Simulation summary

Task: estimate the r²SCAN+SOC result for In1 N1 Ti2(11-20) surface (R-3m, no. 166) (4.6 Å thin film).
Answer: WF 3.8 eV

Q: What does BEEF-vdW give for Lu_Ti in Sn1 Ti3 (Pm-3m, no. 221) (substituted fraction x = 1/24) (remark: doubtful: it includes the strain energy of another functional's geometry)?
A: The ΔE_sub is 0.4 eV.

Task: estimate the HSE06 result for Mg2 Pd1 Sc1 (F-43m, no. 216) (remark: doubtful: it includes the strain energy of another functional's geometry).
Answer: enthalpy of formation -0.5 eV atom⁻¹

Task: estimate the r²SCAN+SOC result for W_Ta in Pd1 S6 Ta2 (C2/m, no. 12) (substituted fraction x = 1/6).
Answer: DOS near EF (about ±0.4 eV) 0.157 states/eV per atom

Task: estimate the rMS-RPBEl result for B11 TiAg(101) surface (5.4 Å thin film).
Answer: theoretical band gap Eg 0.0 eV

Task: estimate the PET-MAD-S 1.6 (machine-learned potential) result for In6 Pd2 Rh1 (P-3m1, no. 164).
Answer: enthalpy of formation -0.5 eV atom⁻¹

Q: What does PBEsol give for H_i× in Ge1 Hf4 Sn1 (P4/mcc, no. 124) (relative to the pure elements, supercell of 24 atoms)?
A: The formation enthalpy is -1.0 eV.

Q: What does SG4 give for As1 Bi1 Cd2 Cs2 (P4mm, no. 99)?
A: The DOS near EF (about ±0.4 eV) is 0.111 states/eV per atom.

Q: What does r²SCAN give for In_Ag in Ag2 Al2 La1 (I4/mmm, no. 139) (with 25% indium)?
A: The DOS near EF (about ±0.4 eV) is 0.423 states/eV per atom.

Task: estimate the SOGGA result for Al_Sn in Ag4 Ge2 La3 Sn2 (C2/m, no. 12) (substituted fraction x = 1/6).
Answer: ΔE_sub 0.8 eV

Task: estimate the HLE16 result for Pd_Al in 3R-CuAlO2 (substituted fraction x = 1/13) (remark: doubtful).
Answer: theoretical largest eigenvalue gap in the neighborhood of the Fermi level 1.326 eV

Task: estimate the r²SCAN+SOC result for Mg_Ti in Ti1 W7 (Im-3m, no. 229) (substituted fraction x = 1/4) (remark: doubtful: it includes the strain energy of another functional's geometry).
Answer: ΔE_sub 2.7 eV